Crystal, System, Functional, Remark, Result
"stack of α-In2Se3-type In2S3 (fourfold side up), α-In2Se3-type In2S3 (fourfold side up) and α-In2Se3-type In2S3 (fourfold side down) (bottom to top) in AcBbA BaCcB CaAbC stacking", "sites labeled bottom to top, uppercase for anions and lowercase for cations", rev-vdW-DF2 with spin-orbit coupling, "not checked against measurements; rough, as the gap is nearly or fully closed", "VB maximum at 0.29 of the Γ-to-M segment (upper vacuum level set to zero) -6.174 eV; layer 1 contribution to the VBM (layers counted from the bottom) 100 %; layer 2 contribution to the VBM (layers counted from the bottom) 0.00 %; layer 3 contribution to the VBM (layers counted from the bottom) 0.00 %; CBM energy at 0.07 of the distance from Γ to K, referenced to the top-surface vacuum level -6.208 eV; share of the CBM partial charge density in layer 1 from the bottom 90 %"
5-layer stack of WS2 in AbA BaB AcA CaC AcA stacking, "sites labeled bottom to top, uppercase for anions and lowercase for cations", HSE06 on r²SCAN+rVV10 geometries, not checked against measurements, Γ-point valence band edge referenced to the upper vacuum level -5.545 eV; layer 1 contribution to the VBM (layers counted from the bottom) 4 %; layer 2 contribution to the VBM (layers counted from the bottom) 20 %; layer 3 contribution to the VBM (layers counted from the bottom) 39 %; layer 4 contribution to the VBM (layers counted from the bottom) 30 %; layer 5 contribution to the VBM (layers counted from the bottom) 7 %